Calculated properties

Formula & Space group & System & Theory & Remark & Result \\
\hline
neutral C atom interacting with a neutral F atom in vacuum & - & pair energy minus the sum of the isolated-atom energies, lowest state found & scalar-relativistic PBE0 & not checked against measurements & pair interaction energy at an interatomic distance of 0.05 Å 11172.2 eV; pair interaction energy at an interatomic distance of 0.07 Å 7153.7 eV; pair interaction energy at an interatomic distance of 0.1 Å 4287.8 eV; pair interaction energy at an interatomic distance of 0.125 Å 3018.1 eV; pair interaction energy at an interatomic distance of 0.15 Å 2214.7 eV; pair interaction energy at an interatomic distance of 0.2 Å 1302.2 eV \\
transition state for the gas-phase protolysis reaction TaBr$_5$ + HI → TaBr$_4$I + HBr & - & S = 0 pathway & ωB97X-D3(BJ) & - & length of the developing hydrogen–bromine bond 1.74 Å; Mayer bond order (MBO) of the H–Br bond being formed 0.39 \\
AlH2Cp adsorbed on Al/Co-terminated CoAl(110) & - & - & detailed balance with unit sticking on r2SCAN+rVV10//rev-vdW-DF2 & the same calculation in rev-vdW-DF2 missed its lab check on binding energies; the slab's lower magnetic state isn't used & log10 of the thermal desorption rate constant k$_{des}$ in s⁻¹ at 200 °C -28.9; log10 of the thermal desorption rate constant k$_{des}$ in s⁻¹ at 300 °C -20.5; log10 of the thermal desorption rate constant k$_{des}$ in s⁻¹ at 400 °C -14.6 \\
PdS(g) + e⁻ → Pd(g) + S⁻(g) & - & - & B2GP-PLYP-D3(BJ)//ωB97X-D3(BJ) & not checked against measurements & thermodynamic energy threshold E$_{thr}$ at 0 K 0.72 eV \\
a-Al$_2$O$_3$ with a surface OH coverage of 7.2 per nm² & - & reaction [CH3O3S]* + Mo(CO)6 → [CH3O3S]Mo(CO)5* + CO at a full inhibitor layer of methanesulfonic acid (bound by MeSO3H + OH* → CH3SO3* + H2O; 3.6 per nm²), less one molecule per cell,, A = 1.11 nm² per cell & optB88-vdW//r2SCAN+rVV10 & not checked against measurements; one patch of a glass that a learned potential made; the slab has a lower form & energy of the transition state with respect to the separated reactants 0.59 eV; surface reaction barrier starting from the adsorbed state 1.42 eV; energy of the adsorbed products relative to the separated reactants 0.11 eV; reaction energy from the separated reactants to the separated products 0.14 eV \\
TiCl$_4$/Al$_3$Ti(110) (Al-terminated) & - & - & optB88-vdW//rev-vdW-DF2 & the same calculation in rev-vdW-DF2 missed its lab check & adsorbate binding energy (negative = attractive) -2.37 eV; formation energy relative to Ti(s), HCl(g) and H$_2$(g) -7.43 eV \\
D019 Ti$_3$Al & - & - & rev-vdW-DF2 & - & Δ$_f$H at T = 298 K within the harmonic approximation -0.282 eV/atom \\
trigonal YOF & - & tantalum interstitial defect ($\mathrm{Ta_{i}}$), growth conditions chosen to minimise the dopant's formation energy, Ta chemical potential 0 eV referenced to the element & r2SCAN with HSE06 band edges & a lower state may be missing; not checked against measurements & defect formation energy at the valence band maximum (q = +2) -2.23 eV; defect formation energy at the valence band maximum (q = +1) 1.66 eV \\
diamond cubic Si & Fd-3m & interstitial B, net spin 0 μB at charge +1 and 1 μB at charge 0 & r²SCAN & one charge is never the lowest (negative U) & configuration coordinate displacement ΔQ for the +1/0 transition 4.77 amu^½ Å; maximum ionic displacement between the +1 and 0 charge states 0.58 Å \\
a (110) superlattice of rutile TiO2 and ZrO2 & - & 1 and 1 cation planes in turn, stress-free, space group Pc, the ideal rutile cell's axes a ≤ b & LDA & the same calculation in r2SCAN+rVV10 missed its lab check; the cell is polar, so this may be a frozen ferroelectric's response; undoped rutile TiO2 comes out much too soft & frequency of the soft mode polarized along a 166 1/cm; polar soft-mode frequency ω$_{SM}$ along b 166 1/cm; soft phonon frequency for polarization along c 65 1/cm; a-axis soft-mode contribution normalized to the a-axis ionic dielectric constant 0.44; soft-mode dielectric strength normalised to the sum over all polar phonons (E ∥ b) 0.44; relative weight of the soft mode in the phonon part of the permittivity (E ∥ c) 0.61 \\
amorphous phase of In-Ga-Zn-O with 3:1:1 cation stoichiometry & - & O atom (bonded to 2 Ga and 1 Zn at 1.82 to 1.91 Å), no defects, quench #3 & HSE06 on r2SCAN geometries & such values missed their lab check; a learned potential made the glass & C_Q (e²qQ/h) of ¹⁷O 4.72 MHz \\
amorphous In-Ga-Zn oxide (In:Ga:Zn = 2:1:3) & - & In atom (bonded to 5 O; 3.25 Å from the defect) at an O vacancy holding one H (charge +1; as H on metal; the missing O was bonded to 1 In, 2 Ga and 1 Zn; nearest metals Ga at 1.8 Å, Zn at 2.0 Å, Ga at 2.3 Å, In at 2.6 Å and In at 3.3 Å) & r²SCAN & such values missed their lab check, which had only other elements; a learned potential made the glass & ¹¹⁵In nuclear quadrupole coupling constant (C_Q) -195 MHz; EFG tensor asymmetry 0.59 \\
clean (100) surface of TiN & - & reaction MoCl5 → MoCl4* + Cl* at a full inhibitor layer of pyridine (bound by pyridine → C5H4N* + ½ H2; 4.5 per nm²), A = 1.78 nm² per cell & optB88-vdW//r2SCAN+rVV10 & not checked against measurements; from a constrained structure, not a true saddle; the top may be a constrained point on the way into the layer & energy of the transition state with respect to the separated reactants -1.65 eV; TS energy on the inhibited surface relative to that on the uninhibited surface, each at its best site 3.41 eV \\
CF$_2$CHO + F⁻ channel of DEA to gaseous CF$_3$CHO & - & parent molecule: trifluoroacetaldehyde & PBE0-D3(BJ)//ωB97X-D3(BJ) & not checked against measurements & thermodynamic energy threshold E$_{thr}$ at 0 K 1.37 eV \\
Ta(CH$_3$)$_3$Cl$_2$* + SiI$_3$* → Ta(CH$_3$)$_3$Cl* + SiClI$_3$* step on the (10-12) surface of TaSi$_2$ with Si termination & - & - & rev-vdW-DF2 & this method missed its lab check & E$_a$ relative to separately adsorbed reactants 1.99 eV \\
neutral Ti atom interacting with a neutral Tl atom in vacuum & - & lowest electronic state found, classical scattering, repulsive part of the potential, Tl projectile on a stationary Ti target, lab-frame energy & scalar-relativistic r2SCAN & not checked against measurements & nuclear stopping cross-section S$_n$(E) at E = 527 eV 778 eV Å²; nuclear stopping cross-section S$_n$(E) at E = 1581 eV 1430 eV Å²; nuclear stopping cross-section S$_n$(E) at E = 5270 eV 2610 eV Å²; nuclear stopping cross-section S$_n$(E) at E = 15809 eV 4190 eV Å² \\
clean β-Si$_3$N$_4$(0001) surface & - & band of the rock of CH2 bonded to C and N (mixed with the rock of CH3 bonded to C; 3 modes per cell) at the reacting site after the step Hf(NEtMe)4 → Hf(NEtMe)3* + NEtMe*, in-plane cell area of 1.5 nm² & r2SCAN+rVV10 & not checked against measurements; the product may have lower forms & infrared intensity I$_⊥$ (per cell, field perpendicular to the surface plane) 3.2 km/mol \\
LaMg$_2$Pd & Cmcm & after r2SCAN structural relaxation, unit cell with a < c < b & r2SCAN + spin-orbit coupling & - & Sharvin conductance per unit area through the (111) plane 0.400 ×10¹⁵ S/m² \\
gaseous SnFI & - & name: fluoroiodotin & B2GP-PLYP-D3(BJ)//ωB97X-D3(BJ) & not checked against measurements & IP_vert 9.56 eV; adiabatic ionization energy (AIE) 9.15 eV; adiabatic electron affinity EA_ad 1.50 eV \\
IrAl & Pm-3m & unsupported 0.45-nm-thick nanosheet with (100) faces, made, 3 atomic planes thick, aluminum outermost on each side & r²SCAN & - & separation of atomic planes 1 and 2 from the top after relaxation 1.520 Å; separation of atomic planes 2 and 3 from the top after relaxation 1.520 Å \\
α-cristobalite SiO$_2$(101) slab with single (Q3) silanols at a coverage of 4.9 nm⁻² & - & O atom (in C6H18N3O3Sn; bonded to H and O; donating an H bond to O) of the adsorbed product of the step O-Sn(NMe2)3* + O3 → O-Sn(NMe2)2(NMeCH2-OOOH)* (earlier: Sn(NMe2)4 binds at O-H and loses NMe2 as HNMe2), adsorbed at an areal density of 0.61/nm² & PBEsol ΔSCF on r2SCAN+rVV10 geometries & not checked against measurements; the product may have lower forms; less sure, as electrons probably drifted into a level that the hole pulls down & ΔBE(O 1s) vs. O bonded to O in O$_3$(g) -2.47 eV \\
reaction Zn(OH)$_2$(g) + e⁻ → Zn(OH)(g) + OH⁻(g) & - & - & CCSD(T)//ωB97X-D3(BJ) & not checked against measurements & thermodynamic energy threshold E$_{thr}$ at 0 K 2.57 eV \\
individual ruthenium adatom on a two-monolayer pseudomorphic tantalum film on W(110) & - & - & transition-state theory on RPBE with r2SCAN+rVV10's prefactor & not checked against measurements; the added element's arrangement is assumed & Γ$_{hop}$ per path in the easiest direction at 25 °C 76 s⁻¹; Γ$_{hop}$ per path in the easiest direction at 100 °C 9200 s⁻¹; Γ$_{hop}$ per path in the easiest direction at 250 °C 2.2e+06 s⁻¹; Γ$_{hop}$ per path in the easiest direction at 400 °C 4.5e+07 s⁻¹ \\
wurtzite GaN with B on 12.5% of the cation sites & - & stress-free, one quasi-random Ga42B6N48 cell & LDA & not checked against measurements & unit-cell edge length a 3.075 Å; unit-cell edge c 5.022 Å \\
CuAl2 & I4/mcm & interstitial S, most stable site, S next to 4 Al, S taken from S2 gas & r2SCAN+rVV10 on rescaled r2SCAN geometries & not checked against measurements & energy of solution ΔE$_{sol}$ (ZPE not included) -0.34 eV; solution energy with zero-point vibrational energy (ZPVE) evaluated at the r2SCAN level -0.31 eV \\
gas-phase ion-pair formation e⁻ + MeN=CH2 → CH2NCH2⁺ + H⁻ + e⁻ & - & parent molecule: N-methylmethanimine & PBE0-D3(BJ)//ωB97X-D3(BJ) & not checked against measurements & thermodynamic energy threshold E$_{thr}$ at 0 K 9.86 eV \\
amorphous phase of In-Ga-Zn-O with 1:2:1 cation stoichiometry & - & Ga atom (bonded to 4 O at 1.80 to 1.87 Å), no defects, quench #1 & r2SCAN with semicore states & such values missed their lab check; a learned potential made the glass & ⁷¹Ga C_Q 32.3 MHz \\
fcc Cu Σ13 (320)[001] symmetric tilt GB with Mn at the boundary & - & solute in place of Cu, solute density per area 1.45 nm⁻² & LDA & - & magnetic moment at the Mn solute site 3.74 μ_B \\
clean Mo(110) & - & ordered monolayer of the amine C12H27N (R-NH2 → RNH2*, R = dodecyl), molecules packed at 4.09 per nm², 2 to a cell & r2SCAN+rVV10 on rev-vdW-DF2 geometries & not checked against measurements & reaction energy per molecule relative to the uncoated surface and gas-phase molecules (negative = favorable) -2.08 eV; work function Φ of the uncoated substrate 4.77 eV \\
GeH$_4$ adsorbed on a bare TiSi$_2$ (C54) (001) slab & - & coverage 0.64 per nm², reacted: split into GeH3 (on Si and Ti) and H (on Si and Ti), 1 Ge-H bond opened & RPBE & not checked against measurements; the thin slab distorts; the surface is metastable, as it has a lower form; other products may be lower & adsorption energy of the reacted state relative to the gas-phase molecule (negative if exothermic) -0.68 eV \\
a single Mo adatom on one layer of pseudomorphic Al on Ru(0001) & - & - & r2SCAN+rVV10 & functionals disagree on its spin; the added element's arrangement is assumed & shortest adatom–Al bond length at the saddle point of the hop with the lowest activation energy 2.53 Å; saddle-point height over the outermost atom of the clean surface, lowest-energy hopping path 2.00 Å; abs(m$_s$) of the adatom from Hirshfeld partitioning, saddle point of the lowest-barrier hop 3.14 μ_B \\
F on O's site in a stack of amorphous HfO2 between TiN(001) electrodes & - & 2.0 Å from the electrode's outer plane at interface 1, at a site bonded to 2 Hf + 1 Ti, 8.6×10¹³ per cm² & r²SCAN & one site in one model & number of electrons the electrode gains from the defect, from Bader analysis 0.46; closest-neighbor bond length of the F atom, to Hf 2.14 Å; Bader charge of the F atom -0.81 e \\